Calculated properties

Calculations on Co2CrGe [P4/mmm] ((110) biaxial strain, ε_∥ = +1.6%, ε_⊥ = 0) with PET-OMat-S (machine-learned potential) yield an energy relative to the unstrained cell of 7.016 meV/atom and a mean in-plane stress, positive in tension of 5.538 GPa.
With PET-OMat-S (machine-learned potential), we obtain for FeMnNbSc [P4_2/mmc] ((001) biaxial strain, ε = +3%) an energy relative to the unstrained cell of 22.03 meV/atom and a mean in-plane stress, positive in tension of 7.491 GPa.
With MACE-MPA-0 (machine-learned potential), we obtain for MoO8SrV2 [C2/m] ((010) biaxial strain, ε = -0.75%) an energy relative to the unstrained cell of 0.571 meV/atom and a mean in-plane stress, positive in tension of -0.769 GPa.
Calculations on BiO3Sr [P2_1/c] ((010) biaxial strain, ε = -1.5%) with PET-OMAD-S (machine-learned potential) yield an energy relative to the unstrained cell of 3.971 meV/atom and a mean in-plane stress, positive in tension of -2.789 GPa.